DFT results

Calculations on Ba8AuGa2 in C2/m with DFT-r2SCAN yield a Vzz at the Ga nucleus of -3.95 ×10²¹ V/m², an EFG asymmetry parameter η at the Ga site of 0.69, a magnitude of the Ga quadrupole coupling constant of 16.3 MHz and a highest ν_NQR(Ga) of 8.80 MHz.